Simulation summary

- Al2O3 on SiO2 (both amorphous), Al atom (bonded to 4 O at 1.73 to 1.80 Å; 2.4 Å from the defect's centre; 0.9 Å into the amorphous Al2O3 from the interface) at interstitial H (charge +1; 0.4 Å into the amorphous Al2O3 from the interface) in a stack: r²SCAN ΔSCF on HSE06 geometries (remark: atoms' shifts narrowly missed their lab check; one small model of the interface; the frozen core made Al's shifts 12% off in test molecules) core-level Al 2p binding-energy shift (relative to the mean line inside the amorphous Al2O3 without the defect) 1.08 eV
- alpha-Al2O3 (space group R-3c, no. 167), Ta on the Al site (Ta_Al), charge +2, atom: Al with 6 O at 1.81 to 2.07 Å, 2.8 Å from the defect: HSE06 ΔSCF on r²SCAN geometries (remark: such values missed their lab check, which had only other elements) core-level Al 2p binding-energy shift (relative to the perfect crystal) 1.11 eV
- InGaZnO4 (space group P2/m), Al on Ga's site next to interstitial O, Ga and Zn ordered in rows, charge 0, on the O site with 1 Ga at 1.94 Å and 3 In at 2.21 to 2.23 Å, atom: Al with 5 O at 1.83 to 1.90 Å, part of the defect: PBEsol ΔSCF on r²SCAN geometries (remark: such values missed their lab check, which had only other elements) core-level Al 2p binding-energy shift (relative to Al on Ga's site at charge 0) -0.08 eV
- Al2O3 on arsenic-terminated (001) GaAs, Al atom (bonded to 3 O at 1.80 to 1.82 Å and 1 As at 2.41 Å; 0.9 Å into the amorphous Al2O3 from the interface) in a stack: HSE06 ΔSCF (remark: atoms' shifts narrowly missed their lab check; one small model of the interface; the frozen core made Al's shifts 12% off in test molecules) core-level Al 2p binding-energy shift (relative to the mean line inside the amorphous Al2O3) -0.97 eV
- Al2O3/In0.5Ga0.5As(001) stack (cation-terminated substrate), Al atom (bonded to 5 O at 1.79 to 1.96 Å; 1.8 Å into the amorphous Al2O3 from the interface) in a stack: PBEsol ΔSCF on HSE06 geometries (remark: atoms' shifts narrowly missed their lab check; one small model of the interface; the alloy is an ordered stand-in; the frozen core made Al's shifts 12% off in test molecules) core-level Al 2p binding-energy shift (relative to the mean line inside the amorphous Al2O3) -0.75 eV, initial-state part of the Al 2p shift (relative to the mean line inside the amorphous Al2O3) -0.53 eV, final-state (screening) part of the Al 2p shift (relative to the mean line inside the amorphous Al2O3) -0.22 eV
- wurtzite AlN (space group P63mc), vacancy of N, charge +3, atom: Al with 4 N at 1.83 to 2.20 Å and 3 Al at 2.64 Å, 2.6 Å from the defect: r²SCAN ΔSCF (remark: such values missed their lab check, which had only other elements) core-level Al 2p binding-energy shift (relative to the perfect crystal) 1.73 eV, initial-state part of the Al 2p shift (relative to the perfect crystal) 1.73 eV, final-state (screening) part of the Al 2p shift (relative to the perfect crystal) 0.00 eV
- amorphous Al2O3 on β-Ga2O3(-201), Al atom (bonded to 4 O at 1.74 to 1.77 Å; 4.8 Å into the amorphous Al2O3 from the interface) in a stack: r²SCAN ΔSCF on HSE06 geometries (remark: atoms' shifts narrowly missed their lab check; one small model of the interface; the glass has partly ordered; the frozen core made Al's shifts 12% off in test molecules) core-level Al 2p binding-energy shift (relative to the mean line inside the amorphous Al2O3) -0.35 eV
- amorphous HfO2 on amorphous Al2O3, Al atom (bonded to 5 O at 1.79 to 2.19 Å; 1.7 Å from the defect's centre; 2.0 Å into the amorphous Al2O3 from the interface) at an O vacancy (charge +2; 0.3 Å into the amorphous Al2O3 from the interface) in a stack: r²SCAN ΔSCF on HSE06 geometries (remark: atoms' shifts narrowly missed their lab check; one small model of the interface; includes a wider rearrangement of the stack; atoms move off their sites; the defect has rebonded away from its first site; the frozen core made Al's shifts 12% off in test molecules) core-level Al 2p binding-energy shift (relative to the same atom without the defect) 0.48 eV
- a-Al2O3-coated WSe2 monolayer, Al atom (bonded to 5 O at 1.72 to 2.12 Å; 5.0 Å into the amorphous Al2O3 from the interface) in a stack: HSE06 ΔSCF on HSE06+D3(BJ) geometries (remark: atoms' shifts narrowly missed their lab check; one small model of the interface; the frozen core made Al's shifts 12% off in test molecules) core-level Al 2p binding-energy shift (relative to the mean line inside the amorphous Al2O3) 0.00 eV
- diamond cubic Si (space group Fd-3m), Al on Si's site next to Bi on Si's site, charge 0, atom: Al with 3 Si at 2.39 Å and 1 Bi at 2.66 Å, part of the defect: r²SCAN ΔSCF (remark: such values missed their lab check, which had only other elements; one k-point can split like atoms by about 0.3 eV) core-level Al 2p binding-energy shift (relative to Al on Si's site at charge -1) 0.69 eV, initial-state part of the Al 2p shift (relative to Al on Si's site at charge -1) 0.71 eV, final-state (screening) part of the Al 2p shift (relative to Al on Si's site at charge -1) -0.02 eV
- HfZrO4 (space group Pc), Al on Hf's site next to interstitial H, polar orthorhombic phase, Hf and Zr in alternate (001) planes, charge -2, atom: Al with 6 O at 1.89 to 2.11 Å, part of the defect: HSE06 ΔSCF on r²SCAN geometries (remark: such values missed their lab check, which had only other elements) core-level Al 2p binding-energy shift (relative to Al on Hf's site at charge -1) -0.16 eV
- (0001) Al0.25Ga0.75N capped with Al2O3, Al atom (bonded to 4 O at 1.74 to 1.79 Å; 2.2 Å from the defect's centre; 4.8 Å into the amorphous Al2O3 from the interface at the Ga face (0001) of Al0.25Ga0.75N) at an O vacancy (charge +2; 3.9 Å into the amorphous Al2O3 from the interface at the N face (000-1) of Al0.25Ga0.75N) in a stack: PBEsol ΔSCF on HSE06 geometries (remark: atoms' shifts narrowly missed their lab check; one small model of the interface; the glass has partly ordered; includes a wider rearrangement of the stack; atoms move off their sites; the frozen core made Al's shifts 12% off in test molecules; includes this model's interface dipole) core-level Al 2p binding-energy shift (relative to the mean line inside the Al0.25Ga0.75N without the defect) 1.62 eV, initial-state part of the Al 2p shift (relative to the mean line inside the Al0.25Ga0.75N without the defect) 0.92 eV, final-state (screening) part of the Al 2p shift (relative to the mean line inside the Al0.25Ga0.75N without the defect) 0.70 eV
- amorphous ZrO2 on amorphous Al2O3, Al atom (bonded to 4 O at 1.73 to 1.75 Å; 5.6 Å into the amorphous Al2O3 from the interface) in a stack: r²SCAN ΔSCF on HSE06 geometries (remark: atoms' shifts narrowly missed their lab check; one small model of the interface; the frozen core made Al's shifts 12% off in test molecules) core-level Al 2p binding-energy shift (relative to the mean line inside the amorphous Al2O3) -0.31 eV
- amorphous Al2O3 on monolayer MoS2, Al atom (bonded to 4 O at 1.72 to 1.81 Å; 1.9 Å into the amorphous Al2O3 from the interface) in a stack: HSE06 ΔSCF on HSE06+D3(BJ) geometries (remark: atoms' shifts narrowly missed their lab check; one small model of the interface; the frozen core made Al's shifts 12% off in test molecules) core-level Al 2p binding-energy shift (relative to the mean line inside the amorphous Al2O3) 0.64 eV
- Al2O3 on In-terminated InP(001), Al atom (bonded to 4 O at 1.71 to 1.80 Å; 1.5 Å into the amorphous Al2O3 from the interface) in a stack: HSE06 ΔSCF (remark: atoms' shifts narrowly missed their lab check; one small model of the interface; the frozen core made Al's shifts 12% off in test molecules) core-level Al 2p binding-energy shift (relative to the mean line inside the amorphous Al2O3) -0.59 eV
- Al2O3 on InGaZn4O7 (both amorphous), Al atom (bonded to 5 O at 1.83 to 1.94 Å; 3.7 Å from the defect's centre; 3.6 Å into the amorphous Al2O3 from the interface) at an O vacancy with added 2 H (charge +2; 0.1 Å into the amorphous Al2O3 from the interface) in a stack: r²SCAN ΔSCF on HSE06 geometries (remark: atoms' shifts narrowly missed their lab check; one small model of the interface; includes a wider rearrangement of the stack; atoms move off their sites; the frozen core made Al's shifts 12% off in test molecules) core-level Al 2p binding-energy shift (relative to the mean line inside the amorphous Al2O3 without the defect) 1.53 eV
- Al2O3 on InGaZnO4 (both amorphous), Al atom (bonded to 3 O at 1.75 to 1.78 Å and 1 N at 1.83 Å; bonded to the added N; 0.5 Å into the amorphous Al2O3 from the interface) at an O vacancy with added N (charge 0; spin moment 1 μB; 0.6 Å into the amorphous InGaZnO4 from the interface) in a stack: r²SCAN ΔSCF on HSE06 geometries (remark: atoms' shifts narrowly missed their lab check; one small model of the interface; the mean of any spin-split line; the frozen core made Al's shifts 12% off in test molecules) core-level Al 2p binding-energy shift (relative to the same atom without the defect) -0.23 eV
- Al2O3 on Si3N4 (both amorphous), Al atom (bonded to 3 O at 1.77 to 1.89 Å and 1 N at 1.83 Å; 0.4 Å into the amorphous Al2O3 from the interface) in a stack: PBEsol ΔSCF on HSE06 geometries (remark: atoms' shifts narrowly missed their lab check; one small model of the interface; the frozen core made Al's shifts 12% off in test molecules) core-level Al 2p binding-energy shift (relative to the mean line inside the amorphous Al2O3) -0.53 eV, initial-state part of the Al 2p shift (relative to the mean line inside the amorphous Al2O3) -0.29 eV, final-state (screening) part of the Al 2p shift (relative to the mean line inside the amorphous Al2O3) -0.24 eV
- Al0.25Ga0.75N grown pseudomorphically on GaN(0001), Al atom (bonded to 4 N at 1.90 Å; 1.0 Å into the Al0.25Ga0.75N from the interface at the N face (000-1) of GaN) in a stack: r²SCAN ΔSCF on HSE06 geometries (remark: atoms' shifts narrowly missed their lab check; one small model of the interface; the alloy is an ordered stand-in; the frozen core made Al's shifts 12% off in test molecules) core-level Al 2p binding-energy shift (relative to the mean line inside the Al0.25Ga0.75N) -0.02 eV